First-principles data

[r2SCAN+rVV10] Fm-3m Pd (110)/P6322 CaTa4O11 (11-20): shortest nearest-neighbor distance across the interface = 2.01 Å
[r2SCAN+rVV10] P63/mmc Ta2AlC (0001)/Fm-3m CaS (100): shortest nearest-neighbor distance across the interface = 2.59 Å, potential step due to the interface dipole = 3.02 eV